crystal  space group  theory  PBEsol refractive index  birefringence at the GGA-PBEsol level
Bi2W2O9  Pbcn  PBEsol, on the structure from r²SCANh, of the electrons alone, at long wavelengths  2.456  0.128
wurtsalt ZnZrN2  P3m1  PBEsol, on the structure from r²SCANh, of the electrons alone, at long wavelengths  2.988  0.309
Ba2V3O9  P21  PBEsol, on the structure from r²SCAN+U, of the electrons alone, at long wavelengths  2.070  0.125
CdZn3Se4  P-43m  PBEsol, on the structure from HSEsol, of the electrons alone, at long wavelengths  2.758  0.000